Calculated properties

Compound  Symmetry  Functional  Remark  Result
AlHAsO4(OH)  Cc  r²SCAN+rVV10  -  net magnetic moment 0.00 μB per atom
melilite-type Ba₂CuGe₂O₇  -  r2SCAN meta-GGA  -  volume 16.4 Å³ per atom
ZnGeTeO₆  P4₂nm  r2SCAN meta-GGA  -  shear modulus 105 GPa; Young's modulus 269 GPa
Cr8O21  P-1  r²SCAN+U  -  net magnetic moment 0.00 μB per atom
Zn₂Sc₂(CN₂)₅  C2/m  DFT (PBE)  -  density 2.92 g/cm³; energy above competing phases 70 meV/atom; cohesive energy 5.77 eV/atom
Na₅Mn₃O₈  C2  r²SCAN+U  the magnetic order is undecided  net magnetic moment 0.00 μB per atom
Tl₂MnO₃  Imma  r²SCAN+U  -  net magnetic moment 0.00 μB per atom
NaLu₅C₂O₄  C2/m  r2SCAN meta-GGA  -  calculated band gap 0.07 eV